Simulation summary

| compound | system | theory | remark | result |
|---|---|---|---|---|
| amorphous InGaZnO4 quenched at 3 K/ps | O atom (bonded to 3 In and 1 Ga; 3.07 Å from the defect) at an O vacancy holding one H (charge +1; as H on metal; the missing O was bonded to 3 In; nearest metals In at 1.9 Å, In at 2.2 Å, In at 2.3 Å, Ga at 2.9 Å and Ga at 3.5 Å) | r2SCAN meta-GGA | not checked against measurements; a learned potential made the glass; without the cell's charged background, about 0.2 eV higher per unit of positive charge; with the core hole its sign may differ | ΔEB(O 1s, initial state) with respect to the pristine-film O average -0.04 eV; O 1s binding energy shift without final-state effects, relative to the same atom in the absence of the defect -0.03 eV |
| amorphous In-Ga-Zn-O (In:Ga:Zn = 1:1:4) | O atom (neighbours Ga at 1.86 Å (which has 4 O), Zn at 1.97 Å (4 O), In at 2.06 Å (5 O)), no defects, quench #1 | r2SCAN meta-GGA | not checked against measurements; a learned potential made the glass | ΔEB(O 1s, initial state) with respect to the pristine-film O average -0.03 eV |
| amorphous In-Ga-Zn-O (In:Ga:Zn = 2:1:1) | O atom (bonded to 4 In; 2.96 Å from the defect) at interstitial H (charge +1; as a hydroxyl; nearest metals Zn at 2.3 Å, In at 2.6 Å, In at 2.7 Å, In at 2.9 Å and In at 2.9 Å) | r2SCAN meta-GGA | not checked against measurements; a learned potential made the glass; without the cell's charged background, about 0.2 eV higher per unit of positive charge; with the core hole its sign may differ | ΔEB(O 1s, initial state) with respect to the pristine-film O average 0.15 eV; O 1s binding energy shift without final-state effects, relative to the same atom in the absence of the defect 0.08 eV |
| amorphous In-Ga-Zn-O (In:Ga:Zn = 1:3:2) | O atom (bonded to 1 Ga and 2 Zn; 2.69 Å from the defect) at interstitial H (charge -1; as a hydroxyl; nearest metals Ga at 2.3 Å, Zn at 2.5 Å, Ga at 2.8 Å, Zn at 2.8 Å and Ga at 2.9 Å) | r2SCAN meta-GGA | not checked against measurements; a learned potential made the glass; metals trap two of the electrons, and in HSE06 such forms are almost never as stable as charge +1; without the cell's charged background, about 0.2 eV higher per unit of positive charge; with the core hole its sign may differ | ΔEB(O 1s, initial state) with respect to the pristine-film O average -0.68 eV; O 1s binding energy shift without final-state effects, relative to the same atom in the absence of the defect 0.04 eV |
| amorphous In-Ga-Zn-O (In:Ga:Zn = 1:2:1) | O atom (bonded to 2 Ga and 1 Zn; 2.52 Å from the defect) at interstitial H (charge -1; as a hydroxyl; nearest metals Ga at 2.3 Å, Zn at 2.3 Å, In at 2.6 Å, Ga at 2.8 Å and Ga at 3.0 Å) | r2SCAN meta-GGA | not checked against measurements; a learned potential made the glass; it may ionize in a larger cell; metals trap two of the electrons, and in HSE06 such forms are almost never as stable as charge +1; without the cell's charged background, about 0.2 eV higher per unit of positive charge; with the core hole its sign may differ | ΔEB(O 1s, initial state) with respect to the pristine-film O average -0.06 eV; O 1s binding energy shift without final-state effects, relative to the same atom in the absence of the defect 0.08 eV |
| amorphous In-Ga-Zn-O (In:Ga:Zn = 5:1:3) | O atom (bonded to 2 In and 1 Zn; 1.71 Å from the defect) at interstitial H (charge +1; as a hydroxyl; nearest metals Zn at 2.4 Å, In at 2.6 Å, Ga at 2.6 Å, In at 2.8 Å and In at 3.1 Å) | r2SCAN meta-GGA | not checked against measurements; a learned potential made the glass; without the cell's charged background, about 0.2 eV higher per unit of positive charge; with the core hole its sign may differ | ΔEB(O 1s, initial state) with respect to the pristine-film O average 0.05 eV; O 1s binding energy shift without final-state effects, relative to the same atom in the absence of the defect 0.11 eV |
| amorphous In-Ga-Zn-O (In:Ga:Zn = 3:1:2) | O atom (bonded to 2 In and 1 Ga; 3.78 Å from the defect) at an O vacancy holding one H (charge +1; as H on metal; the missing O was bonded to 2 In and 2 Zn; nearest metals Zn at 1.9 Å, In at 2.1 Å, In at 2.9 Å, Zn at 3.1 Å and Ga at 3.1 Å) | r2SCAN meta-GGA | not checked against measurements; a learned potential made the glass; without the cell's charged background, about 0.2 eV higher per unit of positive charge; with the core hole its sign may differ | ΔEB(O 1s, initial state) with respect to the pristine-film O average -0.02 eV; O 1s binding energy shift without final-state effects, relative to the same atom in the absence of the defect -0.04 eV |
| amorphous In-Ga-Zn oxide (In:Ga:Zn = 4:2:3) | O atom (neighbours Zn at 1.87 Å (which has 4 O), In at 2.04 Å (5 O), In at 2.12 Å (5 O)), defect-free, quenched sample 6 | r2SCAN meta-GGA | not checked against measurements; a learned potential made the glass | ΔEB(O 1s, initial state) with respect to the pristine-film O average -0.35 eV |
| amorphous InGaO_x (In/Ga = 3/1) | O atom (bonded to 2 In and 1 Ga; to 3 In and 1 Ga without the defect; 2.63 Å from the defect) at an O vacancy holding one H (charge -1; as H on metal; the missing O was bonded to 2 In and 2 Ga; nearest metals Ga at 2.0 Å, In at 2.2 Å, In at 2.4 Å, Ga at 2.5 Å and Ga at 3.3 Å) | r2SCAN meta-GGA | not checked against measurements; a learned potential made the glass; it may ionize in a larger cell; metals trap two of the electrons, and in HSE06 such forms are almost never as stable as charge +1; includes a lasting rearrangement of the glass; without the cell's charged background, about 0.2 eV higher per unit of positive charge; with the core hole its sign may differ | ΔEB(O 1s, initial state) with respect to the pristine-film O average -0.07 eV; O 1s binding energy shift without final-state effects, relative to the same atom in the absence of the defect 0.27 eV |
| amorphous InGaO_x (In/Ga = 1/1) | O atom (bonded to 3 In and 1 Ga; 2.97 Å from the defect) at interstitial H (charge -1; as H on metal; nearest metals Ga at 1.6 Å, Ga at 2.0 Å, Ga at 2.8 Å, In at 3.2 Å and In at 3.2 Å) | r2SCAN meta-GGA | not checked against measurements; a learned potential made the glass; usually not the lowest form at this charge; without the cell's charged background, about 0.2 eV higher per unit of positive charge; with the core hole its sign may differ | ΔEB(O 1s, initial state) with respect to the pristine-film O average -0.36 eV; O 1s binding energy shift without final-state effects, relative to the same atom in the absence of the defect -0.04 eV |
| amorphous In-Ga-Zn-O (In:Ga:Zn = 5:1:6) | O atom (bonded to 2 In, 1 Ga and 1 Zn; 3.24 Å from the defect) at an O vacancy holding two H (charge 0; as two H on metals; the missing O was bonded to 2 In and 1 Ga; nearest metals Ga at 1.8 Å, In at 2.1 Å, Zn at 3.0 Å, In at 3.2 Å and Zn at 3.4 Å) | r2SCAN meta-GGA | not checked against measurements; a learned potential made the glass; includes a lasting rearrangement of the glass; with the core hole its sign may differ | ΔEB(O 1s, initial state) with respect to the pristine-film O average -0.17 eV; O 1s binding energy shift without final-state effects, relative to the same atom in the absence of the defect -0.72 eV |
| amorphous In-Ga-Zn oxide (In:Ga:Zn = 4:1:1) | O atom (bonded to 1 In, 2 Ga and 1 Zn; 2.73 Å from the defect) at an O vacancy (charge +2; the missing O was bonded to 2 In and 2 Zn; nearest metals In at 2.0 Å, Zn at 2.4 Å, In at 2.7 Å, Zn at 2.8 Å and In at 3.4 Å) | r2SCAN meta-GGA | not checked against measurements; a learned potential made the glass; includes a lasting rearrangement of the glass; without the cell's charged background, about 0.2 eV higher per unit of positive charge; with the core hole its sign may differ | ΔEB(O 1s, initial state) with respect to the pristine-film O average 0.78 eV; O 1s binding energy shift without final-state effects, relative to the same atom in the absence of the defect 0.54 eV |
| amorphous In-Ga-Zn-O (In:Ga:Zn = 1:3:6) | O atom (bonded to 2 Ga and 1 Zn; 2.89 Å from the defect) at interstitial H (charge +1; as a hydroxyl; nearest metals Ga at 2.4 Å, Zn at 2.6 Å, Zn at 2.7 Å, Zn at 2.8 Å and Ga at 3.2 Å) | r2SCAN meta-GGA | not checked against measurements; a learned potential made the glass; without the cell's charged background, about 0.2 eV higher per unit of positive charge; with the core hole its sign may differ | ΔEB(O 1s, initial state) with respect to the pristine-film O average 0.04 eV; O 1s binding energy shift without final-state effects, relative to the same atom in the absence of the defect 0.06 eV |
| amorphous InZnO_x (In/Zn = 1/3) | O atom (bonded to 1 In and 3 Zn; 3.78 Å from the defect) at an O vacancy (charge 0; the missing O was bonded to 3 In and 1 Zn; nearest metals In at 2.0 Å, In at 2.0 Å, In at 2.7 Å, Zn at 2.7 Å and Zn at 2.9 Å) | r2SCAN meta-GGA | not checked against measurements; a learned potential made the glass; it may ionize in a larger cell; with the core hole its sign may differ | ΔEB(O 1s, initial state) with respect to the pristine-film O average 0.11 eV; O 1s binding energy shift without final-state effects, relative to the same atom in the absence of the defect -0.07 eV |